DFT results

When LuVF6 (space group C2/m) is calculated with r²SCAN+U shifted to the HSE06 gap, the refractive index n (λ → ∞) is 1.45, the high-frequency relative permittivity is 2.10, the optical constant n at 589 nm is 1.46, the birefringence in the long-wavelength limit is 0.005, the birefringence at 589 nm is 0.006 and the V-number is 66.
We ran r2SCAN meta-GGA on Ca2Ni3IrGe4 (space group P-4m2) and found that its ħω_p is 4.32 eV, its rms Fermi velocity ⟨v_F²⟩^(1/2) is 5.51 ×10⁵ m/s, its ρ·λ is 15.2 ×10⁻¹⁶ Ω m², its minimum plasma energy ħω_p is 2.51 eV, its maximum plasma frequency is 4.98 eV and its best-axis ρλ is 11.2 ×10⁻¹⁶ Ω m².
We ran r2SCAN meta-GGA on RhIr2InB (space group P4/mmm) and found that its mean atomic volume is 14.1 Å^3/atom.
We ran r2SCAN meta-GGA on Y3Pt4Ge13 (space group Cc) and found that its calculated energy gap is 0.00 eV. When Y3Pt4Ge13 (monoclinic low-temperature form) is measured, the band gap is 0 eV (a metal, no gap).
When Mg4Rh2AgAu (space group R-3m) is calculated with r2SCAN meta-GGA, the L* is 79, the CIELAB red-green coordinate a* is 9, the CIE b* is 5 and the C*_ab is 10.
When ScAl (space group P4/mmm) is calculated with r2SCAN meta-GGA, the ΔH_f is -0.47 eV atom⁻¹.
When YRh2Sn (space group Fm-3m) is calculated with r2SCAN meta-GGA, the total magnetic moment per atom is 0.19 μB/atom.
When CaPuIrO6 (space group P-31c) is calculated with r2SCAN meta-GGA, the ΔH_f is -2.23 eV atom⁻¹.
When Li3CuH4 (space group Pmn21) is calculated with r²SCAN shifted to the HSE06 gap, the direct absorption onset at α = 1 μm⁻¹ is 3.44 eV, the calculated absorption onset energy minus bandgap is 0.18 eV, the direct absorption onset at α = 10 μm⁻¹ is 4.03 eV, the direct contribution to the absorption coefficient at 589 nm is 0.00 per μm and the ideal solar cell efficiency for a 0.5 μm thick absorber with direct absorption only is 1.3 %.
We ran r²SCAN+rVV10 on KPrGeS4 (space group P21) and found that its electron effective mass m* is 1.20 m₀.
We ran r2SCAN meta-GGA on Mg2CuAu4 (space group I4/mmm) and found that its absorptive part of the interband relative permittivity at 3 eV is 6.1 and its absorptive part of the interband relative permittivity at 5 eV is 4.3.
We ran r²SCAN+U on NiPd2O2(SeO4) (space group C2/c) and found that its average on-site plus induced spin moment μ_s per Ni is 2 Bohr magnetons.
We ran r²SCAN+rVV10 shifted to the HSE06 gap on Cs5RbH6 (space group C2/m) and found that its direct absorption onset at α = 1 μm⁻¹ is 3.29 eV, its calculated absorption onset energy minus bandgap is 0.02 eV, its direct absorption onset at α = 10 μm⁻¹ is 3.98 eV, its direct contribution to the absorption coefficient at 589 nm is 0.00 per μm and its ideal solar cell efficiency for a 0.5 μm thick absorber with direct absorption only is 2.3 %.
We ran r2SCAN meta-GGA on BaIrAuGa2 (space group P4/mmm) and found that its avg. Bader vol. (Ba) is 27.2 Å3, its avg. Bader vol. (Ir) is 24.0 Å3, its avg. Bader vol. (Au) is 28.8 Å3 and its avg. Bader vol. (Ga) is 20.8 Å3.
We ran r2SCAN meta-GGA on LaAgSn2 (space group Cmcm) and found that its ρλ product along the least favorable axis is 52.0 ×10⁻¹⁶ Ω m².
When Nb4GeC2As (space group P-6m2) is calculated with r2SCAN meta-GGA, the N_4d(E_F) of Nb in states/(eV·Nb atom) is 0.49, the N_4s(E_F) of Ge in states/(eV·Ge atom) is 0.027, the N_4p(E_F) of Ge in states/(eV·Ge atom) is 0.28, the N_2p(E_F) of C in states/(eV·C atom) is 0.10, the N_4s(E_F) of As in states/(eV·As atom) is 0.016 and the N_4p(E_F) of As in states/(eV·As atom) is 0.15.